Calculated properties

MgCd2ZnO4 [Pm], +3.6% shear strain between [100] and [010] by DFT (r2SCAN) → mean nearest-neighbour distance 2.025 Å, shortest bond length from Mg to its first coordination sphere 1.954 Å, d<sub>max</sub> from Mg to its first coordination shell 1.991 Å
trigonal Ru<sub>2</sub>Ti<sub>4</sub>CN [P-3m1, No. 164], on the lattice of Ti4Mo2CN by DFT (r2SCAN) → mean nearest-neighbour distance 2.292 Å, average of the 12 shortest interatomic distances from the Ru site 2.887 Å
orthorhombic Ge<sub>5</sub>Si [Imm2, No. 44], +1% biaxial strain in the (001) plane, other dimensions held by DFT (PBEsol) → mean nearest-neighbour distance 2.441 Å, shortest bond length from Ge to its first coordination sphere 2.422 Å, d<sub>max</sub> from Ge to its first coordination shell 2.479 Å
rhombohedral GaAgOSe [R3m, No. 160], on the lattice of AgGaOS by DFT-LDA → mean nearest-neighbour distance 2.278 Å, average of the 6 shortest interatomic distances from the Se site 2.560 Å
monoclinic VNiSbO<sub>6</sub> [Cc, No. 9], on the lattice of NiVBiO6 by DFT (PBEsol) → mean nearest-neighbour distance 1.812 Å, average of the 4 shortest interatomic distances from the Sb site 1.915 Å
CdZnSe2 [Pmn21], on the lattice of CdZnS2 by DFT (PBE) → mean nearest-neighbour distance 2.416 Å, average of the 4 shortest interatomic distances from the Se site 2.470 Å
orthorhombic RbOH [Cmcm, No. 63], +4.5% shear strain between [010] and [001] by DFT (r2SCAN) → mean nearest-neighbour distance 1.553 Å, shortest bond length from Rb to its first coordination sphere 2.734 Å, d<sub>max</sub> from Rb to its first coordination shell 3.206 Å
cubic Ti<sub>2</sub>SrBaO<sub>6</sub> [Fm-3m, No. 225], +1.5% biaxial strain in the (001) plane, other dimensions held by DFT (r2SCAN) → mean nearest-neighbour distance 2.159 Å, shortest bond length from Ba to its first coordination sphere 2.819 Å, d<sub>max</sub> from Ba to its first coordination shell 2.840 Å
In<sub>2</sub>SeS, sheet by DFT (PBEsol) → mean nearest-neighbour distance 2.582 Å, vertical distance between the top and bottom atoms 5.241 Å, unit cell dimension a 3.927 Å, average of the 4 shortest interatomic distances from the In site 2.630 Å
tetragonal TiLaO<sub>2</sub>Se [P4/mmm, No. 123], on the lattice of LaTiO2S by DFT (PBE) → mean nearest-neighbour distance 2.247 Å, average of the 2 shortest interatomic distances from the Se site 2.397 Å
ZrTiSn2Te8 [P2/m], +1.6% biaxial strain in the (100) plane, other dimensions held by PBE+D3(BJ) → mean nearest-neighbour distance 2.853 Å, shortest bond length from Ti to its first coordination sphere 2.750 Å, d<sub>max</sub> from Ti to its first coordination shell 2.794 Å
orthorhombic Ta<sub>2</sub>O<sub>5</sub> [Pmm2, No. 25], +2.25% shear strain between [001] and [100] by DFT (r2SCAN) → mean nearest-neighbour distance 1.931 Å, shortest bond length from O to its first coordination sphere 1.912 Å, d<sub>max</sub> from O to its first coordination shell 2.144 Å
rhombohedral V<sub>3</sub>CN<sub>2</sub> [R32, No. 155], on the lattice of Nb3CN2 by DFT-LDA → mean nearest-neighbour distance 2.212 Å, average of the 6 shortest interatomic distances from the V site 2.215 Å
Ga2SeS, sheet, -0.5% biaxial strain in its plane by DFT-LDA → mean nearest-neighbour distance 2.365 Å, vertical distance between the top and bottom atoms 4.661 Å, shortest bond length from Ga to its first coordination sphere 2.326 Å, d<sub>max</sub> from Ga to its first coordination shell 2.405 Å
monoclinic In<sub>2</sub>Sb<sub>2</sub>Se<sub>3</sub>Te<sub>3</sub> [Cm, No. 8], on the lattice of Bi2Sb2Se3Te3 by PBE+D3(BJ) → mean nearest-neighbour distance 2.913 Å, average of the 6 shortest interatomic distances from the In site 2.895 Å
Mg3Se2Te [P3m1], +1.5% biaxial strain in the (0001) plane, other dimensions held by DFT (PBEsol) → mean nearest-neighbour distance 2.625 Å, shortest bond length from Mg to its first coordination sphere 2.589 Å, d<sub>max</sub> from Mg to its first coordination shell 2.820 Å
InOCl, sheet, -1.2% biaxial strain in its plane by DFT (PBE) → mean nearest-neighbour distance 2.286 Å, vertical distance between the top and bottom atoms 5.737 Å, shortest bond length from O to its first coordination sphere 2.155 Å, d<sub>max</sub> from O to its first coordination shell 2.256 Å
CrSe<sub>2</sub>, sheet by DFT (PBE) → mean nearest-neighbour distance 2.489 Å, vertical distance between the top and bottom atoms 2.978 Å, unit cell dimension a 3.455 Å, average of the 3 shortest interatomic distances from the Se site 2.489 Å
tetragonal AlGe<sub>2</sub>TaO<sub>6</sub> [P4/mmm, No. 123], on the lattice of ScGe2TaO6 by DFT (PBEsol) → mean nearest-neighbour distance 2.085 Å, average of the 6 shortest interatomic distances from the Al site 1.976 Å
Mn3RhN [Pm-3m], +3.6% biaxial strain in the (001) plane, other dimensions held by DFT (PBEsol) (remark: doubtful) → mean nearest-neighbour distance 2.043 Å, shortest bond length from Mn to its first coordination sphere 1.853 Å, d<sub>max</sub> from Mn to its first coordination shell 1.920 Å
L21 InCu<sub>2</sub>Lu, +1.5% shear strain between [110] and [001] by DFT (PBEsol) → mean nearest-neighbour distance 2.767 Å, shortest bond length from In to its first coordination sphere 2.762 Å, d<sub>max</sub> from In to its first coordination shell 2.821 Å
hexagonal SnNi<sub>2</sub>Au [P-6m2, No. 187], on the lattice of AuCu2Sn by DFT (PBEsol) → mean nearest-neighbour distance 2.526 Å, average of the 8 shortest interatomic distances from the Ni site 2.584 Å
ScBN2 [Amm2], on the lattice of AlBN2 by rev-vdW-DF2 → mean nearest-neighbour distance 1.513 Å, average of the 3 shortest interatomic distances from the Sc site 1.851 Å
trigonal Co<sub>2</sub>NiSiGe [P3m1, No. 156], +6.75% shear strain between [11-20] and [0001] by DFT (PBEsol) → mean nearest-neighbour distance 2.313 Å, shortest bond length from Co to its first coordination sphere 2.182 Å, d<sub>max</sub> from Co to its first coordination shell 2.594 Å